SrMgPd5P2 (space group P4/mmm) | r²SCAN | colour CIELAB (L*): 81 | colour CIELAB (a*): 2 | colour CIELAB (b*): 3 | colour CIELAB (C*): 4
PaRhSbH (space group #156) | r²SCAN | hole mass (in the ab plane): 1.6 m_e | hole mass (along c): 1.0 m_e
K<sub>6</sub>TiF<sub>12</sub> (space group #148) | r²SCAN | plasma frequency: 0.27 eV | rms Fermi velocity: 0.27 ×10⁵ m/s | resistivity times mean free path: 187 ×10⁻¹⁶ Ω m² | lowest plasma frequency: 0.25 eV | highest plasma frequency: 0.28 eV | resistivity times mean free path along best axis: 182 ×10⁻¹⁶ Ω m²
Na<sub>2</sub>TiO<sub>2</sub>F (space group #12) | r2SCAN+U | mean Bader charge (Na): 0.87 e | mean Bader charge (Ti): 2.00 e | mean Bader charge (O): -1.43 e | mean Bader charge (F): -0.89 e
BaMgTiF7 (space group P21/c) | r2SCAN+U shifted to the HSE06 gap | refractive index at 589 nm (at 22° from a): 1.51 | refractive index at 589 nm (along b): 1.52 | refractive index at 589 nm (at 25° from c): 1.54
La<sub>2</sub>Ni<sub>4</sub>ZnSn<sub>3</sub> (space group #115) | r²SCAN | unscreened plasma energy of free electrons: 3.72 eV | least unscreened plasma energy over polarisations: 3.07 eV | lowest plasmon: 13.36 eV | plasmonic quality −ε1/ε2 at 633 nm: 0.23 | sunlight absorbed by an opaque piece: 44 % | daylight through a 10 nm film: 37 %
Ba2Zn3Sn4Ge (space group P-4m2) | r²SCAN | colour CIELAB (L*): 80 | colour CIELAB (a*): 1 | colour CIELAB (b*): 0.00 | colour CIELAB (C*): 1
Ca<sub>3</sub>Si<sub>2</sub>N<sub>2</sub> (space group #11) | r²SCAN | volume: 18.5 Å³ per atom